Computed values

SiH2F(ads) → SiH2(ads) + F(ads) on NiSi(010) (Ni/Si termination, b < a < c) was studied in harmonic transition-state theory on RPBE//rev-vdW-DF2, where its log10 of the backward rate constant in s⁻¹ (300 °C, per site at unit coverages) equals 4.7.

Within harmonic transition-state theory on rev-vdW-DF2, H loss from Si3H8* to give SiH3SiHSiH3* and H* on the Si-terminated (210) facet of TiSi (axis convention b < c < a) (remark: this method missed its lab check on barriers; an adsorbate has partly split; it probably has a faster way to split) is found to have a log10 of the backward rate constant in s⁻¹ (300 °C, per site at unit coverages) of 6.0.

the reaction SiH3CH3* → CH3* + SiH3* on Si-terminated tetragonal WSi2(112) precovered with 14.5 Si per nm² (1.24 nm² cell) was studied in harmonic transition-state theory on r2SCAN+rVV10//rev-vdW-DF2 (remark: the same calculation in rev-vdW-DF2 missed its lab check on clean surfaces' barriers; the surface itself rearranges; an adsorbed state may be short-lived; the layer rearranges into a lower form than its reference; the search may have missed a lower arrangement of the layer), where its log10 of the backward rate constant in s⁻¹ (300 °C, per site at unit coverages) equals -17.1.

the elementary step W(CO)5* + * → W(CO)4* + CO* on W(110) was studied in harmonic transition-state theory on r2SCAN+rVV10//rev-vdW-DF2 (remark: the same calculation in rev-vdW-DF2 missed its lab check on barriers; a ligand is bound by another atom than usual; the barrier may be too low, as DFT didn't follow the whole path), where its log10 of the backward rate constant in s⁻¹ (300 °C, per site at unit coverages) equals 4.7.

the decomposition of CoCl2* to CoCl* + Cl* over Al/Co-terminated CoAl(110) in the presence of coadsorbed CH3 (6.6 nm⁻²) (simulation cell of 0.91 nm² in the surface plane) was studied in harmonic transition-state theory on r2SCAN+rVV10//rev-vdW-DF2 (remark: the same calculation in rev-vdW-DF2 missed its lab check on clean surfaces' barriers; the energy of spin polarization is rev-vdW-DF2's; the slab's lower magnetic state isn't used; may be off by tenths of an eV, from the treatment of spin), where its log10 of the backward rate constant in s⁻¹ (300 °C, per site at unit coverages) equals 4.8.

Within harmonic transition-state theory on RPBE//rev-vdW-DF2, N2O(a) → NO(a) + N(a) on Rh(111) precovered with 1.3 hexafluoroacetylacetonato ligands/nm² (1.57 nm² cell, hfac: hexafluoroacetylacetonate) is found to have a log10 of the backward rate constant in s⁻¹ (300 °C, per site at unit coverages) of -5.7 and a log10 of the reaction probability per collision from the gas (300 °C, if the layer doesn't block it) of -10.6.

Within harmonic transition-state theory on rev-vdW-DF2, the surface reaction SiH3CH3(ad) → SiH2CH3(ad) + H(ad) on the Si termination of C54-TiSi2(111) in the presence of 17.6 preadsorbed Ti atoms per nm² (simulation cell of 1.36 nm² in the surface plane) (remark: this method missed its lab check on clean surfaces' barriers; the program warned about an electronic state; an adsorbed state may be short-lived) is found to have a log10 of the backward rate constant in s⁻¹ (300 °C, per site at unit coverages) of 6.2.

the reaction CH* → C* + H* on Si/Ti-terminated Ti5Si3(0001) was studied in harmonic transition-state theory on RPBE//rev-vdW-DF2 (remark: the program warned about an electronic state; an adsorbed atom has sunk below the surface), where its log10 of the backward rate constant in s⁻¹ (300 °C, per site at unit coverages) equals -19.4.

the SiH3CH3* → SiH2CH3* + H* step on Si-terminated NiSi2(111) at a CH2CHCH2 precoverage of 5.2 nm⁻² (simulation cell of 1.15 nm² in the surface plane) was studied in harmonic transition-state theory on RPBE//rev-vdW-DF2 (remark: the surface itself rearranges; the layer has a lower arrangement that the search missed; the search may have missed a lower arrangement of the layer), where its log10 of the backward rate constant in s⁻¹ (300 °C, per site at unit coverages) equals -1.1.

Within harmonic transition-state theory on RPBE//rev-vdW-DF2, the reaction Ru(dmpd)2* → Ru(dmpd)* + dmpd* on Ru(10-11) (dmpd: 2,4-dimethylpentadienyl) (remark: the path may rise further; only an estimate, as no saddle converged) is found to have a log10 of the backward rate constant in s⁻¹ (300 °C, per site at unit coverages) of -16.2 and a log10 of the reaction probability per collision from the gas (300 °C) of -13.3.

Within harmonic transition-state theory on optB88-vdW//rev-vdW-DF2, N abstraction from N2O* forming NO* and N* on Mo(110) functionalized with 2.3 acac per nm² (1.75 nm² cell, acac: acetylacetonate) (remark: the same calculation in rev-vdW-DF2 missed its lab check on clean surfaces' barriers; the layer has a lower arrangement that the search missed; the barrier may be too high, as the path starts above the reactants' lowest state; the layer rearranges into a higher form than its reference, and a lower one may exist) is found to have a log10 of the backward rate constant in s⁻¹ (300 °C, per site at unit coverages) of -10.5 and a log10 of the reaction probability per collision from the gas (300 °C, if the layer doesn't block it) of 0.0.

Within harmonic transition-state theory on r2SCAN+rVV10//rev-vdW-DF2, the reaction H2* + Cl* → HCl* + H* on Al-terminated Al3Ti(110) precovered with 11.4 Cl per nm² (simulation cell of 1.4 nm² in the surface plane) (remark: the same calculation in rev-vdW-DF2 missed its lab check on clean surfaces' barriers; the surface itself rearranges; the layer rearranges into a lower form than its reference; an adsorbed state may be short-lived; the layer has a lower arrangement that the search missed; the barrier may be far too high, as the path may not begin at the reactant's lowest pose; the layer rearranges into a higher form than its reference, and a lower one may exist; may include a further rebuilding of the surface; a lower path, on which other bonds change too, may exist; a lower path may have been missed) is found to have a log10 of the backward rate constant in s⁻¹ (300 °C, per site at unit coverages) of -8.5.

Within harmonic transition-state theory on r2SCAN+rVV10//rev-vdW-DF2, SiHI2* dissociation into SiI2* and H* on Si-terminated Mo3Si(110) with 4.4 preadsorbed Cl atoms per nm² (simulation cell of 1.35 nm² in the surface plane) (remark: the same calculation in rev-vdW-DF2 missed its lab check on clean surfaces' barriers) is found to have a log10 of the backward rate constant in s⁻¹ (300 °C, per site at unit coverages) of 11.6.

the reaction Si2H6* → SiH3SiH2* + H* on Ru/Si-terminated CsCl-type RuSi(110) with 6.2 CO per nm² preadsorbed (simulation cell of 0.97 nm² in the surface plane) was studied in harmonic transition-state theory on RPBE//rev-vdW-DF2 (remark: the saddle has no imaginary mode on a rigid slab), where its log10 of the backward rate constant in s⁻¹ (300 °C, per site at unit coverages) equals 2.2.

the elementary step Hf(NH3)I3* → HfI3* + NH3* on HfN(100) with mixed Hf/N termination was studied in harmonic transition-state theory on r2SCAN+rVV10//rev-vdW-DF2 (remark: the same calculation in rev-vdW-DF2 missed its lab check on barriers; a lower minimum than the products' lies just after the saddle), where its log10 of the backward rate constant in s⁻¹ (300 °C, per site at unit coverages) equals 7.1.

Within harmonic transition-state theory on optB88-vdW//rev-vdW-DF2, SiH3CH3* → CH3* + SiH3* on the Co/Si-terminated CoSi(100) surface with 0.6 iPr-dad nm⁻² preadsorbed (1.56 nm² cell, iPr-dad: 1,4-diisopropyl-1,4-diazabutadiene) (remark: the same calculation in rev-vdW-DF2 missed its lab check on clean surfaces' barriers; the barrier may be too high, as the path starts above the reactants' lowest state) is found to have a log10 of the backward rate constant in s⁻¹ (300 °C, per site at unit coverages) of 2.4 and a log10 of the reaction probability per collision from the gas (300 °C, if the layer doesn't block it) of -3.4.

the reaction MoF5* + SiI3* → MoF4* + SiFI3* on Si-terminated hexagonal MoSi2(10-11) was studied in harmonic transition-state theory on RPBE//rev-vdW-DF2 (remark: the surface itself rearranges; the path's real top is probably higher; only an estimate, as no saddle converged), where its log10 of the backward rate constant in s⁻¹ (300 °C, per site at unit coverages) equals 0.1.

Within harmonic transition-state theory on r2SCAN+rVV10//rev-vdW-DF2, the reaction SiH2I* → SiH2* + I* on Si-terminated ZrSi2(021) (axes c < a < b) (remark: the same calculation in rev-vdW-DF2 missed its lab check on barriers) is found to have a log10 of the backward rate constant in s⁻¹ (300 °C, per site at unit coverages) of 3.5.

Within harmonic transition-state theory on rev-vdW-DF2, the reaction Ni(CH2CHCH2)(Cp)* → Ni(cyclo[CCHCHCHCH])(CH2CHCH2)* + H* on Al/Ni-terminated NiAl(110) (remark: this method missed its lab check on barriers; an adsorbate's ring lies on the surface, and has nearly left its metal) is found to have a log10 of the backward rate constant in s⁻¹ (300 °C, per site at unit coverages) of -1.2.

Within harmonic transition-state theory on rev-vdW-DF2, the reaction Al(CH3CH(CH2)CH3)2(acac)* → Al(CH3CH(CH2)CH3)2* + acac* on Al/Cu-terminated θ-CuAl2(101) (acac: acetylacetonate) (remark: this method missed its lab check on barriers) is found to have a log10 of the backward rate constant in s⁻¹ (300 °C, per site at unit coverages) of 10.8 and a log10 of the reaction probability per collision from the gas (300 °C) of 0.0.

Within harmonic transition-state theory on optB88-vdW//rev-vdW-DF2, Mo(NH3)(PF3)(ad) → Mo(NH2)(PF3)(ad) + H(ad) on β-Mo2N(001) (Mo/N-terminated) (remark: the same calculation in rev-vdW-DF2 missed its lab check on barriers) is found to have a log10 of the backward rate constant in s⁻¹ (300 °C, per site at unit coverages) of -3.2.

SiH3Cl* dissociation into SiH3* and Cl* on Si-terminated TaSi2(10-12) with 6.5 preadsorbed I atoms per nm² (simulation cell of 1.53 nm² in the surface plane) was studied in harmonic transition-state theory on optB88-vdW//rev-vdW-DF2 (remark: the same calculation in rev-vdW-DF2 missed its lab check on clean surfaces' barriers; the surface itself rearranges; the layer rearranges into a higher form than its reference, and a lower one may exist; an adsorbed state may be short-lived; the barrier may be far too high, as the path may not begin at the reactant's lowest pose; the search may have missed a lower arrangement of the layer), where its log10 of the backward rate constant in s⁻¹ (300 °C, per site at unit coverages) equals 7.5.

Within harmonic transition-state theory on RPBE//rev-vdW-DF2, CH3Cl* → CH3* + Cl* on Cu(111) is found to have a log10 of the backward rate constant in s⁻¹ (300 °C, per site at unit coverages) of 3.6 and a log10 of the reaction probability per collision from the gas (300 °C) of -9.9.

Within harmonic transition-state theory on r2SCAN+rVV10//rev-vdW-DF2, the reaction Ni(CH2CHCH2)(Cp)* → Ni(cyclo[CCHCHCHCH])(CH2CHCH2)* + H* on Al-terminated Ni2Al3(10-11) (remark: the same calculation in rev-vdW-DF2 missed its lab check on barriers; an adsorbate's ring lies on the surface, and has nearly left its metal; the path may rise further; only an estimate, as no saddle converged) is found to have a log10 of the backward rate constant in s⁻¹ (300 °C, per site at unit coverages) of -12.2.

Within harmonic transition-state theory on RPBE//rev-vdW-DF2, the elementary step CHCHCCHCH* + O* → CHCHCCHC* + OH* on Ir(100) is found to have a log10 of the backward rate constant in s⁻¹ (300 °C, per site at unit coverages) of 10.9.

the reaction Sc(cyclo[CCHCHCHCH])Cp2* → ScCp2* + cyclo[CCHCHCHCH]* on Sc/Si-terminated ScSi(010) (axes c < a < b) was studied in harmonic transition-state theory on RPBE//rev-vdW-DF2 (remark: the saddle has no imaginary mode on a rigid slab; the barrier may be too low, as DFT didn't follow the whole path), where its log10 of the backward rate constant in s⁻¹ (300 °C, per site at unit coverages) equals 4.7.

Within harmonic transition-state theory on RPBE//rev-vdW-DF2, the reaction Co(tmeda)(C2H4)Cl* → Co(tmeda)Cl* + C2H4* on Co(0001) (tmeda: tetramethylethylenediamine) (remark: a pose with a barely broken bond is lower; only an estimate, as no saddle converged) is found to have a log10 of the backward rate constant in s⁻¹ (300 °C, per site at unit coverages) of 5.8.

the surface reaction SiH3CH3(a) → CH3(a) + SiH3(a) on Si-terminated CoSi2(111) with Co preadsorbed at 5.4 atoms nm⁻² (simulation cell of 1.12 nm² in the surface plane) was studied in harmonic transition-state theory on rev-vdW-DF2 (remark: this method missed its lab check on clean surfaces' barriers; the program warned about an electronic state; only an estimate, as no saddle converged), where its log10 of the backward rate constant in s⁻¹ (300 °C, per site at unit coverages) equals 2.7.

Within harmonic transition-state theory on rev-vdW-DF2, the reaction HfCl4* + SiI3* → HfCl3* + SiClI3* on Si-terminated HfSi(210) (axes b < c < a) (remark: this method missed its lab check on barriers; an adsorbate has partly split; a pose with a barely broken bond is lower; close to its periodic image, so may depend on the cell's size; the barrier may be too low, as DFT didn't follow the whole path; a much lower path may exist) is found to have a log10 of the backward rate constant in s⁻¹ (300 °C, per site at unit coverages) of 2.9.

the reaction TaCp(CO)4* → Ta(cyclo[CCHCHCHCH])(CO)4* + H* on N-terminated ε-TaN(10-11) was studied in harmonic transition-state theory on r2SCAN+rVV10//rev-vdW-DF2 (remark: the same calculation in rev-vdW-DF2 missed its lab check on barriers; an adsorbate's ring lies on the surface, and has nearly left its metal; a lower path, on which other bonds change too, may exist), where its log10 of the backward rate constant in s⁻¹ (300 °C, per site at unit coverages) equals -5.7.

Within harmonic transition-state theory on optB88-vdW//rev-vdW-DF2, SiH2I2* → SiH2I* + I* on Si-terminated IrSi(011) (b < a < c) with 8.9 Cl nm⁻² preadsorbed (simulation cell of 1.57 nm² in the surface plane) (remark: the same calculation in rev-vdW-DF2 missed its lab check on clean surfaces' barriers; DFT didn't follow the whole path) is found to have a log10 of the backward rate constant in s⁻¹ (300 °C, per site at unit coverages) of -3.2.

the surface reaction Si3H8(a) → SiH3SiH2(a) + SiH3(a) on Si-terminated NbSi2(10-12) with I preadsorbed at 5.2 atoms nm⁻² (simulation cell of 1.53 nm² in the surface plane) was studied in harmonic transition-state theory on rev-vdW-DF2 (remark: this method missed its lab check on clean surfaces' barriers; the layer rearranges into a higher form than its reference, and a lower one may exist; an adsorbed state may be short-lived; DFT didn't follow the whole path), where its log10 of the backward rate constant in s⁻¹ (300 °C, per site at unit coverages) equals -2.9.